Calculated properties

Within DFT (r2SCAN), PtCs₂ (P6₃/mmc) is found to have a strongest infrared line of 44 cm-1, a strongest infrared line's intensity of 99.4 km/mol, a total infrared intensity of 155 km/mol and a highest polar longitudinal frequency of 86 cm-1.